Compound  Symmetry  Functional  Remark  Calculated VBM–CBM gap [eV]  experimental value
wurtzite InN  P63mc  HSE  -  0.7  band gap 0.7 eV (300 K, direct)
Cs2MoF5  P4/mmm, no. 123  r2SCAN+SOC  not the ground state  1.8  -